First-principles data

According to WC, Ba5Sb2OTe (space group P4/mmm) has a computed VBM–CBM gap of 0.5 eV.